Simulation summary

Compound & Space group & System & Method & Calculated band gap [eV] & experimental value \\
\hline
zinc-blende AlP & F-43m & - & GW (G0W0 from LDA) & 2.38 & band gap = 2.45 eV (300 K, indirect) \\
Mg2ZnCdO4 & P-4m2 & 2 + 2 superlattice & PBE0@PBE & 3.65 & - \\
SiGeS4 & Pbcm & 2 + 2 superlattice & RPBE+D3 & 2.24 & - \\
Al2SbAs & P-4m2 & 1 + 1 superlattice & HSE06@PBE & 1.31 & - \\